compound, symmetry, case, theory, remark, E_form [eV]
Ta3NbSi4C8, P3m1, "neutral Nb-on-Si antisite (site 2 of 4), 48-atom cell, from the pure elements", PET-MAD-S 1.6 (machine-learned potential), -, 0.8
Cd6SSe5, "Cm, No. 8", "neutral Cd vacancy (site 2 of 6), 24-site supercell, all Δμ = 0 relative to the elemental phases", PBEsol+D3(BJ), doubtful: it includes the strain energy of another functional's geometry, 3.8
Ti3GeO8, P2/m, "neutral Ti vacancy (site 2 of 2), 48-atom cell, from the pure elements", r²SCAN, doubtful: it includes the strain energy of another functional's geometry, 16.0
ZrTi5N6, C2/m, "neutral N vacancy (next to 5 Ti and 1 Zr), 36-atom cell, from the pure elements", r²SCAN, doubtful: it includes the strain energy of another functional's geometry, 3.1
scandium indium nitride (ScInN2), "R-3m, No. 166", "neutral N vacancy, 28-site supercell, all Δμ = 0 relative to the elemental phases", GGA-PBEsol, -, 2.9
BaPtZnGa, R3m, "neutral Ga-on-Pt antisite, 32-atom cell, from the pure elements", GGA-PBEsol, doubtful, 1.5
alpha-NaH2N, -, "neutral native N interstitial, 32-site supercell, all Δμ = 0 relative to the elemental phases", GGA-PBEsol, -, 1.5
tantalum tungsten selenide (TaWSe4), "P-6m2, No. 187", "neutral antisite W on the Se sublattice (next to 3 W), 24-site supercell, all Δμ = 0 relative to the elemental phases", rev-vdW-DF2, -, 5.0
yttrium oxyselenide, "P-3m1, No. 164", "neutral O vacancy, 30-site supercell, all Δμ = 0 relative to the elemental phases", GGA-PBE, -, 6.2
ZnCdTi2O6, R3, "neutral Zn vacancy, 40-atom cell, from the pure elements", DFT-LDA, doubtful: it includes the strain energy of another functional's geometry, 6.4
ScGaAl2O6, R3, "neutral O vacancy (site 2 of 2), 40-atom cell, from the pure elements", GGA-PBEsol, -, 6.4
1T-platinum diselenide, "P-3m1, No. 164", "neutral Se vacancy, 27-atom supercell at -2% equibiaxial strain parallel to (0001), Se-rich growth conditions", GGA-PBE, doubtful: it includes the strain energy of another functional's geometry, 1.6
barium zirconium titanium oxide (Ba2ZrTiO6), "Amm2, No. 38", "neutral O vacancy (next to 1 Ti), 30-site supercell, all Δμ = 0 relative to the elemental phases", GGA-PBEsol, -, 5.7
zirconium tantalum carbide (ZrTaC2), "R-3m, No. 166", "neutral Zr vacancy, 28-site supercell, all Δμ = 0 relative to the elemental phases", PET-MAD-S 1.6 (machine-learned potential), -, 6.3
Li16Nb2N8O, "R-3, No. 148", "neutral interstitial F atom, 27-site supercell, all Δμ = 0 relative to the elemental phases", SevenNet-0 (machine-learned potential), -, -2.6
indium gallium aluminum phosphide (In2Ga2AlP5), "Cm, No. 8", "neutral Ga vacancy (site 1 of 2), 30-site supercell, all Δμ = 0 relative to the elemental phases", PBE+D3(BJ), doubtful: it includes the strain energy of another functional's geometry, 4.2